amorphous In-Ga-Zn-O (In:Ga:Zn = 1:2:1), O atom (neighbours Ga at 1.82 Å (which has 4 O), Ga at 1.95 Å (5 O), Ga at 1.98 Å (5 O)), quenched sample no. 8, free of defects, convolved with a 1 eV broadening function, energies calibrated on the observed peak of ZnO; r2SCAN with half a core hole (remark: not checked against measurements; a learned potential made the glass); O K-edge XANES peak height (absolute cross section, peak 1 of 3) 1.09 Mb; O K-edge XANES peak height (absolute cross section, 2nd of 3 peaks) 0.97 Mb; O K-edge XANES peak cross-section (peak 3 of 3) 0.99 Mb
gas-phase reaction MoO2(acac)2 + C6H5OH → MoO2(OC6H5)(acac) + Hacac, second reactant: a molecular model of a phenolic hydroxyl; surface modeled: an oxidised carbon mask, or a resist; Hacac: acetylacetone (enol), acac: acetylacetonate; PW6B95-D3(BJ) on a saddle from the learned potential OrbMol-v2 (remark: not checked against measurements; DFT didn't confirm this saddle); electronic energy of the singlet transition state relative to the separated reactants -8.4 kJ mol⁻¹
unsupported (101) nanosheet comprising 6 cationic layers of t-Hf0.5Zr0.5O2 (P42/nmc), orientation referred to a 3.6 × 3.6 × 5.2 Å cell, alternate Hf and Zr planes, clean slab, 1 Ba replacing Hf and 1 O vacancy per 45 Å² lateral cell, dopants in the second cation plane; r2SCAN+rVV10 (remark: this method missed its lab check; the doped film is only metastable; includes the doped film's leaving its phase with the dopants in the middle); ΔE_seg(Ba) relative to the central layer, negative favors segregation -0.225 eV per Ba
bare MgO(100), surface O atom (bonded to 5 Mg, and to Ga of the adsorbate; 0.2 Å above the adsorbate-free surface's top heavy atom) beside intact adsorbed GaEt3, coverage 0.71 per nm²; HSE06 ΔSCF on r2SCAN+rVV10 geometries (remark: its lab check passed, but had no case like this); O 1s core ionization energy (relative to the vacuum level of the surface with no adsorbate, calibrated using one experimental peak) 534.22 eV; O 1s core-level shift with respect to the substrate line 0.52 eV
α-Al2O3 (space group R-3c), Rh on Al's site, charge +1, spin 1/2, about C1 symmetry, nucleus: Rh with 6 O at 1.94 to 1.98 Å, part of the defect and with the most spin; HSE (remark: transition-metal guests' couplings missed their lab check; the orbital term is left out, and may be large); rhodium-103 principal hyperfine constant smallest in magnitude -5.57 MHz; intermediate-magnitude principal value of the ¹⁰³Rh hyperfine tensor 60.1 MHz; largest-magnitude principal value of the ¹⁰³Rh hyperfine tensor 70.9 MHz; core-polarisation contribution to A_iso(Rh-103) 14.8 MHz
β-Si3N4(0001) with 6.0 NH2 and 6.0 NH per nm², C atom (in a molecule with no bond to the surface; bonded to 2 H, N and C; one of 4 alike) of intact adsorbed Hf(NEtMe)4, coverage 0.67 per nm²; r2SCAN ΔSCF on r2SCAN+rVV10 geometries (remark: not checked against measurements); C 1s CLS relative to C bonded to 2 H, one N and one C in an isolated Hf(NEtMe)4 molecule -0.53 eV; initial-state component of the C 1s CLS relative to C bonded to 2 H, N and C in gaseous TEMAH 0.11 eV; final-state (screening) contribution to the C 1s core-level shift relative to C bonded to 2 H, N and C in gaseous Hf(NEtMe)4 -0.64 eV
cubic Y2O3, vacancy-nitrogen pair (V_Y–N_O), charge -3, spin 1/2, on the Y site with 6 O at a mean 2.28 Å, about C1 symmetry, nucleus: N with 3 Y at 2.22 to 2.31 Å, part of the defect and with the most spin; DD-PBE0 on HSE06 geometries; isotropic part of the nitrogen-14 hyperfine tensor 17.0 MHz; ¹⁴N anisotropic hyperfine constant b (A∥ = a + 2b) 36.0 MHz; ¹⁴N nuclear quadrupole coupling constant 6.81 MHz; spin density integrated over the atom's Voronoi cell 0.908 electrons
w-AlN:Fe with Fe at 4.17% of cation sites, stress-free, single Al46Fe2N48 special quasirandom structure, collective polarization reversal through the hexagonal-BN-like intermediate; LDA (remark: not checked against measurements); polarisation switching barrier 189.0 meV per formula unit; ΔE(reversed − initial), same dopant site occupancy 0.0 meV per formula unit
amorphous In-Ga-Zn oxide (In:Ga:Zn = 2:1:3), O atom (bonded to 1 In, 1 Ga and 2 Zn; 2.35 Å from the defect) at an O vacancy holding one H (charge -1; as H on metal; the missing O was bonded to 3 In and 1 Zn; nearest metals In at 2.0 Å, In at 2.1 Å, Zn at 2.4 Å, Zn at 3.2 Å and Zn at 3.2 Å); r²SCAN (remark: not checked against measurements; a learned potential made the glass; it may ionize in a larger cell; metals trap two of the electrons, and in HSE06 such forms are almost never as stable as charge +1; includes a lasting rearrangement of the glass; without the cell's charged background, about 0.2 eV higher per unit of positive charge; with the core hole its sign may differ); O 1s binding energy shift without final-state effects, relative to the O average in the defect-free film 0.45 eV; initial-state oxygen 1s core-electron binding energy minus that of the same atom without the defect 0.64 eV
4H-SiC (space group P6_3mc), nitrogen-beryllium pair (N_C–Be_Si), 4H polytype, charge -1, on the Si site with 4 C at 1.89 to 1.90 Å and the C site with 4 Si at 1.88 to 1.90 Å, atom: N with 3 Si at 1.82 Å and 1 Be at 2.09 Å, part of the defect; r2SCAN ΔSCF (remark: such values missed their lab check); N 1s BE shift referenced to the nitrogen-on-carbon defect with charge +1 -1.69 eV; N 1s BE shift due to initial-state effects, relative to the N-on-C defect at q = +1 -1.82 eV; core-hole screening contribution to the N 1s binding-energy shift with respect to substitutional N_C with charge +1 0.13 eV
SiH2(NEt2)2 adsorbed on Si(111), with one Cl on each top Si atom, adsorbed without dissociation, 0.65/nm²; r2SCAN+rVV10 (remark: the gap nearly closes, so it's sensitive to the cell and method); deformation energy of the surface 0.00 eV; adsorbate deformation energy 0.06 eV; adsorbate-surface interaction energy E_int at the adsorbed geometry -0.61 eV; Ec^nl contribution to E_ads -0.45 eV
reconstructed bare monoclinic HfO2(001) with O then replaced by 2 Cl at 5.7 per nm², recoil ejection of HfCl from the surface, 10.42 eV recoil of HfCl as a whole along the outward surface normal, with 2 Hf-O and 3 Hf-Cl bonds to the surface and Hf 2.26 Å below the highest atom, 1.06 nm² cell, 0 K, single trajectory; r2SCAN molecular dynamics (remark: may be off, as the trajectory didn't conserve energy well); potential energy change at 17.04 fs 1.42 eV; potential energy change at 38.04 fs 3.79 eV; potential energy change at 63.63 fs 5.58 eV; potential energy change at 103.21 fs 6.85 eV; potential energy change at 161.8 fs 6.29 eV; potential energy change at 239.96 fs 7.12 eV
Ni3Si (space group Pm-3m), dissolved Re, rich limits set by the pure elements or spontaneous vacancies, ignoring other compounds; r²SCAN (remark: this method missed its lab check); Ni-rich equilibrium activation enthalpy of diffusion via V_Ni, with its most stable site as the zero of energy 3.56 eV; Si-rich equilibrium activation enthalpy of diffusion via V_Ni, with its most stable site as the zero of energy 2.00 eV
uncovered Co(0001) surface, reaction NMe2* → NMe* + CH3* (ligand's decomposition on a metal; following HNMe2 → NMe2* + H), 0.84 nm² supercell; transition-state theory on rev-vdW-DF2//r2SCAN+rVV10 (remark: not checked against measurements); log10 of the rate constant in s⁻¹ at 100 °C -3.2; log10 of the rate constant in s⁻¹ at 200 °C 0.3; log10 of the rate constant in s⁻¹ at 300 °C 2.6; log10 of the rate constant in s⁻¹ at 400 °C 4.2
Rh(111) (clean surface), C atom (in C2H6N; bonded to 3 H and N; one of 2 alike) of the adsorbed product of the step SiMe3* → SiMe2* + Me* (earlier: SiMe3(NMe2) dissociates at its bond to NMe2), at a coverage of 1.01/nm²; PBEsol ΔSCF on r2SCAN+rVV10 geometries (remark: not checked against measurements; the product may have lower forms); core-level C 1s binding-energy shift (relative to C bonded to 3 H and N in gaseous SiMe3(NMe2), after adding the adsorbate-free surface's work function) -0.86 eV
surface reaction CCHCHCC_ads → CHCHCC_ads + C_ads at the Al/Ru-terminated (110) surface of RuAl; r2SCAN+rVV10//rev-vdW-DF2 (remark: the same calculation in rev-vdW-DF2 missed its lab check; the slab's lower magnetic state isn't used); barrier height from the adsorbed reactant to the transition state 1.41 eV
reaction Ti(N(CH3)2)2Cl2* → Ti(CH3NCH2)(N(CH3)2)Cl2* + H* on Al-terminated Al3Ti(110) precovered with 2.9 N(CH3)2 per nm², supercell area of 1.4 nm²; RPBE//rev-vdW-DF2 (remark: the program warned about an electronic state; the layer rearranges into a higher form than its reference, and a lower one may exist); apparent activation barrier, referenced to the gas-phase reactant 3.63 eV; transition-state energy relative to that on the clean surface, both referenced to the gas phase 2.09 eV
Ga2O3 (amorphous), O atom (bonded to 3 Ga; 3.29 Å from the defect) at an O vacancy holding two H (charge +2; as one H on metal and a hydroxyl; the missing O was bonded to 3 Ga; nearest metals Ga at 1.7 Å, Ga at 2.1 Å, Ga at 2.9 Å, Ga at 3.3 Å and Ga at 3.4 Å); r²SCAN (remark: such values missed their lab check; a learned potential made the glass); ¹⁷O quadrupolar coupling constant C_Q 3.07 MHz; η (EFG) 0.16
bilayer of GaSe-type Ga2SSe (S-Ga-Ga-Se from the bottom) on GaS in AbbA CaaC stacking, stacking order: bottom → top, anions: uppercase, in-plane lattices: strained to match; rev-vdW-DF2 (remark: not checked against measurements; sensitive to the choice of valence shells); ΔE vs. AbbA BccB stacking 0.25 meV per unit cell; distance from the top atomic plane of the lower layer to the bottom atomic plane of the upper layer 3.111 angstrom
hexagonal GeO2, vacancy-fluorine pair (V_Ge–F_O), charge 0, spin 1/2, about C1 symmetry, nucleus: Ge with 4 O at 1.74 to 1.77 Å, 1.77 Å from the atom with the most spin; DD-PBE0 on HSE06 geometries (remark: the isotropic part lacks core polarization); isotropic hyperfine coupling A_iso of the ⁷³Ge nucleus 26.5 MHz; uniaxial part (A∥ − A_iso)/2 of the Ge-73 hyperfine tensor -0.65 MHz
HCl-induced splitting of Ge(SiH3)3-OH (SiGe model cluster) at its Ge–O bond under aqueous conditions, 3 extra explicit H2O, [preassociated etchant] = 1 M, associative mechanism; ωB97M-V/SMD//B3LYP-D4 (remark: this method missed its lab check); overall free-energy barrier ΔG‡ (25 °C, largest climb from the reactants or any earlier minimum) 17.5 kJ mol⁻¹; log₁₀(k_TST/s⁻¹) per bond (25 °C, [preassociated etchant] = 1 M) 9.7
zinc blende GaN with Li on 12.5% of the cation sites and Si on 25% of the cation sites, stress-free, one quasi-random Ga30Si12Li6N48 cell; LDA (remark: the same calculation in HSE06 missed its lab check); calculated energy gap (counting any defect levels) 1.08 eV
subsurface interstitial B under the Si-terminated MnP-type RhSi(011) surface, axes b < a < c, 1.3 B atoms/nm², most stable site up to 2.15 Å deep; r2SCAN+rVV10 on rescaled rev-vdW-DF2 geometries (remark: the same calculation in rev-vdW-DF2 missed its lab check on pure metals; metastable, as a structure with a displaced host atom lies lower); formation energy of absorbed B from gas-phase BH3 with 3/2 H2(g) as by-product (negative means exothermic) -0.01 eV; ΔE vs. B(ads) 0.00 eV
third intermediate in the aqueous cleavage of the Si-O bond of Si(OSiH3)2(O⁻)-OSiH3 (a cluster model of SiO2 in an alkali) by acid hydrolysis with H3O⁺, 3 further explicit waters, etchant at 1 mol/L, associative path; at this point: adduct; B3LYP-D4/C-PCM; length of the Si–O bond to the leaving group 2.020 angstrom